Computed values

* H interstitial near the Al2O3/4H-SiC(0001) interface, 4.9 Å into the amorphous Al2O3 from interface 1, the Si face, (0001), of 4H-SiC against Al2O3, bonded to 1 O at charge +1, bonded to 2 Al at charge -1, Fermi level at the VBM of 4H-SiC, against H2 molecules: hybrid DFT (HSE06) (remark: one site in one model; not checked against measurements) formation energy (charge +1) -1.02 eV, formation energy (charge 0) 2.66 eV
* layer of adsorbed SiH3 on Si-terminated C49 TiSi2(021) (lattice parameters a < c < b), 1.36 nm² cell: rev-vdW-DF2 work function (0.7 per nm²) 4.73 eV, mean Bader charge per adsorbate (0.7 per nm²) -0.12 e, work function (3.7 per nm²) 4.45 eV, mean Bader charge per adsorbate (3.7 per nm²) -0.09 e, work function (5.2 per nm²) 4.55 eV, mean Bader charge per adsorbate (5.2 per nm²) -0.06 e
* HfSiO4 (I41/amd), vacancy of Hf, charge +2, spin 1, about C2 symmetry, nucleus: Si with 4 O at 1.60 to 1.70 Å, 1.7 Å from the atom with the most spin, mean of 2 alike: r2SCAN on HSE06 geometries (remark: the state is in doubt; the isotropic part lacks core polarization) isotropic ²⁹Si hyperfine coupling a 16.5 MHz, axial ²⁹Si hyperfine coupling b (A∥ = a + 2b) -0.48 MHz
* polar orthorhombic (Pca21) ZrO2 with N on 3.12% of the anion sites and F on 3.12% of the anion sites, stress-free, Zr32O60N2F2 cell, single domain, axis 1 the long one and 3 along the polarization as counted from fluorite: hybrid DFT (HSE06) (remark: not checked against measurements) elastic constant C44 87 GPa, elastic constant C55 82 GPa, elastic constant C66 117 GPa
* otherwise H-passivated Si(001)-(2×1) surface, band of the twist of SiH2 bonded to C and Ge (mixed with the rock of CH3 bonded to Si; one mode per cell) at the reacting site after the step SiH3CH3(g) → SiH2CH3* + H* (at the two atoms of one dimer (bare Ge and bare Ge)), 2.4 nm² cell: r2SCAN+rVV10 (remark: not checked against measurements; this method's intensities are noisy on Si and Ge, and weak ones by twofold or more; the product may have lower forms) infrared intensity (per cell, field normal to the surface) 0.0 km/mol
* the reaction NH3* + F* → NH2* + HF* on Al-terminated RuAl(100): harmonic transition-state theory on r2SCAN+rVV10//rev-vdW-DF2 (remark: the same calculation in rev-vdW-DF2 missed its lab check on barriers; a lower minimum lies just before the saddle) log10 of the forward rate constant in s⁻¹ (200 °C, per site at unit coverages) -6.7, log10 of the forward rate constant in s⁻¹ (300 °C, per site at unit coverages) -3.4, log10 of the forward rate constant in s⁻¹ (400 °C, per site at unit coverages) -1.1
* Ir(EtCp)(cod) adsorbed on Si-terminated IrSi(011) (axes b < a < c), cod: 1,5-cyclooctadiene: optB88-vdW//rev-vdW-DF2 (remark: the same calculation in rev-vdW-DF2 missed its lab check) adsorption energy (negative if bound) -1.50 eV, formation energy (against Ir(s), CH4(g) and H2(g)) 13.87 eV
* glassy InGaZnO4, In atom (bonded to 6 O at 2.09 to 2.27 Å), defect-free, quenched sample 4: DFT (r2SCAN) (remark: such values missed their lab check, which had only other elements; a learned potential made the glass) quadrupole coupling C_Q of ¹¹⁵In -125 MHz, field-gradient asymmetry η 0.78